Computed values

* InPaO$_4$ in C2/c, #15: DD-r²SCANH with spin-orbit coupling offset of the lowest direct gap above the band gap computed with DD-r²SCANH 0.05 eV
* La2IrO4 in C2/m: r2SCAN volume per atom 15.3 Å3/atom
* Li3MnO2F2 in Cc: r²SCAN+U volume per atom 8.6 Å3/atom
* BiGaO$_3$ in Pnma, #62: DD-r²SCANH with spin-orbit coupling offset of the lowest direct gap above the band gap computed with DD-r²SCANH 0.29 eV
* TiCrGe in P$\bar{6}$2m, #189, double counting: fixed, bands: r2scan, kelvin: 600: r²SCAN+DMFT at 600 K with a fixed double counting, paramagnetic DMFT spectral gap in the paramagnetic state 0.0 eV, largest long-time local moment (z component, paramagnetic DMFT) 1.28 μB, maximum root-mean-square z component of the instantaneous local moment in DMFT 2.36 μB
* BaLa$_3$O$_3$ in P4/nmm, #129: r2SCAN net magnetization 0.19 μB per atom
* Sn$_2$SiO$_4$ in P2, #3: r²SCAN+rVV10 net magnetization 0.00 μB per atom
* Ca3RuInP4 in Cc: r2SCAN net magnetization 0.00 μB per atom
* Rh$_3$Te$_8$ in P2/m, #10: r2SCAN incompressibility 63 GPa
* La2FeRhTe6 in P21/m: r²SCAN+rVV10 (remark: the magnetic order is undecided) highest magnetic moment on any atom 3.19 μB, saturation magnetisation μ_0M_s 0.00 T, Fermi-level spin polarization magnitude 0.00 %, energy of the lowest non-ferromagnetic order relative to the ferromagnetic state -4 meV per magnetic atom
* InGaN$_2$ in Pna2$_1$, #33: r2SCAN incompressibility 166 GPa
* ScTi$_{14}$FeC$_{15}$H in I$\bar{4}$m2, #119: PBEsol heat of formation -0.78 eV per atom